{"compound": "AgCo4Ti5", "space_group": "P4/mmm, no. 123", "system": "+1% strain applied along the [110] axis", "method": "PBEsol+DMFT", "maximum long-time d-shell magnetic moment in the paramagnetic phase [Bohr magnetons]": 0.421, "max. instantaneous d moment [Bohr magnetons]": 1.687, "quasiparticle mass renormalisation": 1.514}
{"compound": "Cu6Ni5Mn", "space_group": "Immm, no. 71", "system": "9 GPa", "method": "PBEsol+DMFT", "maximum long-time d-shell magnetic moment in the paramagnetic phase [Bohr magnetons]": 3.511, "max. instantaneous d moment [Bohr magnetons]": 3.661}
{"compound": "Pd7V", "space_group": "Fm-3m, no. 225", "method": "PBEsol+DMFT", "maximum long-time d-shell magnetic moment in the paramagnetic phase [Bohr magnetons]": 1.553, "max. instantaneous d moment [Bohr magnetons]": 2.385, "quasiparticle mass renormalisation": 1.623}
{"compound": "Co2Ta", "space_group": "Fd-3m, no. 227", "system": "in the unit cell of PuCo2", "method": "PBEsol+DMFT", "maximum long-time d-shell magnetic moment in the paramagnetic phase [Bohr magnetons]": 0.348, "max. instantaneous d moment [Bohr magnetons]": 1.532, "quasiparticle mass renormalisation": 1.485}
{"compound": "Ni9ScMg2", "space_group": "R-3m, no. 166", "method": "PBEsol+DMFT", "maximum long-time d-shell magnetic moment in the paramagnetic phase [Bohr magnetons]": 0.163, "max. instantaneous d moment [Bohr magnetons]": 0.998, "quasiparticle mass renormalisation": 1.729}
{"compound": "MnPtCo2", "space_group": "Pmmm, no. 47", "method": "PBEsol+DMFT", "maximum long-time d-shell magnetic moment in the paramagnetic phase [Bohr magnetons]": 2.248, "max. instantaneous d moment [Bohr magnetons]": 2.890}
{"compound": "Co2TiAs2", "space_group": "P-3m1, no. 164", "system": "+1.5% strain applied along the [1-100] axis", "method": "PBEsol+DMFT", "maximum long-time d-shell magnetic moment in the paramagnetic phase [Bohr magnetons]": 0.178, "max. instantaneous d moment [Bohr magnetons]": 1.619, "quasiparticle mass renormalisation": 1.347}
{"compound": "PdFe3Ir3", "space_group": "Cmcm, no. 63", "method": "PBEsol+DMFT", "maximum long-time d-shell magnetic moment in the paramagnetic phase [Bohr magnetons]": 2.345, "max. instantaneous d moment [Bohr magnetons]": 2.660}
{"compound": "CsCrTe2", "space_group": "R3m", "system": "at 0.5 GPa", "method": "PBEsol+DMFT", "maximum long-time d-shell magnetic moment in the paramagnetic phase [Bohr magnetons]": 3.377, "max. instantaneous d moment [Bohr magnetons]": 3.575}
{"compound": "Ga2Mn5Si", "space_group": "I4/mmm, no. 139", "method": "PBEsol+DMFT", "maximum long-time d-shell magnetic moment in the paramagnetic phase [Bohr magnetons]": 1.974, "max. instantaneous d moment [Bohr magnetons]": 2.640}
{"compound": "YTi3N4", "space_group": "P63/mmc", "method": "PBEsol+DMFT", "maximum long-time d-shell magnetic moment in the paramagnetic phase [Bohr magnetons]": 0.100, "max. instantaneous d moment [Bohr magnetons]": 1.413, "quasiparticle mass renormalisation": 1.151}
{"compound": "PtTi3B4", "space_group": "Pmmm, no. 47", "method": "PBEsol+DMFT", "maximum long-time d-shell magnetic moment in the paramagnetic phase [Bohr magnetons]": 0.061, "max. instantaneous d moment [Bohr magnetons]": 1.566, "quasiparticle mass renormalisation": 1.085}
{"compound": "NiSc2Mg", "space_group": "P4/mmm, no. 123", "method": "PBEsol+DMFT", "maximum long-time d-shell magnetic moment in the paramagnetic phase [Bohr magnetons]": 0.078, "max. instantaneous d moment [Bohr magnetons]": 1.018, "quasiparticle mass renormalisation": 1.097}
{"compound": "Al3AgTi", "space_group": "P3m1, no. 156", "method": "PBEsol+DMFT", "maximum long-time d-shell magnetic moment in the paramagnetic phase [Bohr magnetons]": 0.284, "max. instantaneous d moment [Bohr magnetons]": 1.712, "quasiparticle mass renormalisation": 1.173}
{"compound": "Ni4Pt", "space_group": "I4/m, no. 87", "system": "+1.6% (001) biaxial strain", "method": "PBEsol+DMFT", "maximum long-time d-shell magnetic moment in the paramagnetic phase [Bohr magnetons]": 0.322, "max. instantaneous d moment [Bohr magnetons]": 1.051, "quasiparticle mass renormalisation": 2.046}
{"compound": "V3W5", "space_group": "Cmmm, no. 65", "method": "PBEsol+DMFT", "maximum long-time d-shell magnetic moment in the paramagnetic phase [Bohr magnetons]": 0.076, "max. instantaneous d moment [Bohr magnetons]": 1.781, "quasiparticle mass renormalisation": 1.090}
{"compound": "SnVS3Se", "space_group": "Ima2, no. 46", "system": "+2% (001) biaxial strain", "method": "PBEsol+DMFT", "maximum long-time d-shell magnetic moment in the paramagnetic phase [Bohr magnetons]": 0.817, "max. instantaneous d moment [Bohr magnetons]": 1.917, "quasiparticle mass renormalisation": 1.683}
{"compound": "Co2ZrSb2", "space_group": "P-3m1, no. 164", "system": "1.5 GPa", "method": "PBEsol+DMFT", "maximum long-time d-shell magnetic moment in the paramagnetic phase [Bohr magnetons]": 0.184, "max. instantaneous d moment [Bohr magnetons]": 1.387, "quasiparticle mass renormalisation": 1.341}
{"compound": "RuFeLaBaO6", "space_group": "P-42_1m, no. 113", "method": "PBEsol+DMFT", "maximum long-time d-shell magnetic moment in the paramagnetic phase [Bohr magnetons]": 4.248, "max. instantaneous d moment [Bohr magnetons]": 4.340}
{"compound": "Au2Co7", "space_group": "P-31m, no. 162", "method": "PBEsol+DMFT", "maximum long-time d-shell magnetic moment in the paramagnetic phase [Bohr magnetons]": 1.087, "max. instantaneous d moment [Bohr magnetons]": 1.681, "quasiparticle mass renormalisation": 2.692}
{"compound": "Mn3AlTe6", "space_group": "Pm", "system": "at 4.5 GPa", "method": "PBEsol+DMFT", "maximum long-time d-shell magnetic moment in the paramagnetic phase [Bohr magnetons]": 3.449, "max. instantaneous d moment [Bohr magnetons]": 3.616}
{"compound": "Ga5Ru2Sr", "space_group": "Immm, no. 71", "system": "shear strain of +4.5% between the [010] and [100] directions", "method": "PBEsol+DMFT", "maximum long-time d-shell magnetic moment in the paramagnetic phase [Bohr magnetons]": 0.095, "max. instantaneous d moment [Bohr magnetons]": 1.431, "quasiparticle mass renormalisation": 1.092}
{"compound": "Bi2FeO6", "space_group": "Pnnm, no. 58", "method": "PBEsol+DMFT", "maximum long-time d-shell magnetic moment in the paramagnetic phase [Bohr magnetons]": 2.622, "max. instantaneous d moment [Bohr magnetons]": 2.949}
{"compound": "Ni3CoPtFe5", "space_group": "P4mm, no. 99", "method": "PBEsol+DMFT", "maximum long-time d-shell magnetic moment in the paramagnetic phase [Bohr magnetons]": 2.279, "max. instantaneous d moment [Bohr magnetons]": 2.616}
{"compound": "Au2TiHf", "space_group": "C2/m, no. 12", "system": "+2.4% strain applied along the [100] axis", "method": "PBEsol+DMFT", "maximum long-time d-shell magnetic moment in the paramagnetic phase [Bohr magnetons]": 0.915, "max. instantaneous d moment [Bohr magnetons]": 1.827, "quasiparticle mass renormalisation": 1.807}
{"compound": "Mg2CoZn3", "space_group": "R-3m", "system": "+3.6% shear strain between [11-20] and [1-100]", "method": "PBEsol+DMFT", "maximum long-time d-shell magnetic moment in the paramagnetic phase [Bohr magnetons]": 0.231, "max. instantaneous d moment [Bohr magnetons]": 1.333, "quasiparticle mass renormalisation": 1.355}
{"compound": "Pb2V6O", "space_group": "P-3m1, no. 164", "method": "PBEsol+DMFT", "maximum long-time d-shell magnetic moment in the paramagnetic phase [Bohr magnetons]": 0.233, "max. instantaneous d moment [Bohr magnetons]": 1.885, "quasiparticle mass renormalisation": 1.405}
{"compound": "Ag2Sb2MnSe6", "space_group": "C2, no. 5", "system": "ordered, space group C2, 44% unlike pairs", "method": "PBEsol+DMFT", "maximum long-time d-shell magnetic moment in the paramagnetic phase [Bohr magnetons]": 4.228, "max. instantaneous d moment [Bohr magnetons]": 4.307}
{"compound": "Ni6PdMn", "space_group": "P-6m2, no. 187", "method": "PBEsol+DMFT", "maximum long-time d-shell magnetic moment in the paramagnetic phase [Bohr magnetons]": 3.651, "max. instantaneous d moment [Bohr magnetons]": 3.790}
{"compound": "Zn2MnPN4", "space_group": "Amm2", "method": "PBEsol+DMFT", "maximum long-time d-shell magnetic moment in the paramagnetic phase [Bohr magnetons]": 3.912, "max. instantaneous d moment [Bohr magnetons]": 4.019}
{"compound": "PtMn2Cr", "space_group": "Fm-3m, no. 225", "system": "in the unit cell of CrMn2Co", "method": "PBEsol+DMFT", "maximum long-time d-shell magnetic moment in the paramagnetic phase [Bohr magnetons]": 3.128, "max. instantaneous d moment [Bohr magnetons]": 3.399}
{"compound": "W2Ta3Ni", "space_group": "P4/mmm", "system": "+6.75% shear strain between [001] and [100]", "method": "PBEsol+DMFT", "maximum long-time d-shell magnetic moment in the paramagnetic phase [Bohr magnetons]": 0.085, "max. instantaneous d moment [Bohr magnetons]": 1.080, "quasiparticle mass renormalisation": 1.073}